With r2SCAN meta-GGA, we obtain for the (101) Fe1 Mn3 P4 surface in #6 a surface energy per unit area of 1.32 J/m^2. Calculations on the (001) surface of HfFe2Si2 in Pbcm with r2SCAN meta-GGA yield a surface energy per unit area of 1.91 J/m^2.